Calculated properties

r2SCAN+rVV10 gives PbCl2-type tin dichloride a Sn root mean square displacement (1D RMSD) at 0 K of 0.053 angstrom and a Cl root mean square displacement (1D RMSD) at 0 K of 0.065 angstrom. r2SCAN + SOC predicts that tetragonal AgCd2GaSe4 (space group I-42m) (remark: The undoped crystal's own electrons and holes change the coefficient by 10 μV/K or more up to 10¹⁸ per cm³ at 900 K, and the second set's often at heavier doping and lower temperature too. Those values hang on the gap, and on giving electrons and holes the same relaxation time. r2SCAN usually makes a gap too narrow. HSE06 gives these bands a gap of 1.39 eV) has an intrinsic electrical conductivity in the a direction divided by the relaxation time at 600 K of 0.00088 ×10¹⁸ per Ω m s, an intrinsic electrical conductivity in the a direction divided by the relaxation time at 900 K of 0.030 ×10¹⁸ per Ω m s, a c-axis electrical conductivity per relaxation time σ/τ of the undoped material at 600 K of 0.00095 ×10¹⁸ per Ω m s and a c-axis electrical conductivity per relaxation time σ/τ of the undoped material at 900 K of 0.032 ×10¹⁸ per Ω m s. r²SCAN gives BaVTeO6 (space group P-31c) a closest V–O contact distance of 1.93 angstrom, a closest Te–O contact distance of 1.94 angstrom and a closest Ba–O contact distance of 2.72 angstrom. r²SCAN gives orthorhombic LaAuOSe (space group Cmme) a high-frequency dielectric constant ε∞ of 7.75, an ε0 − ε∞ of 10.3, an index of refraction of 2.78, a linear birefringence of 0.357, a normal-incidence reflectivity from ε∞ of 0.222 and an electronic polarizability of 13.7 Å³ per formula unit.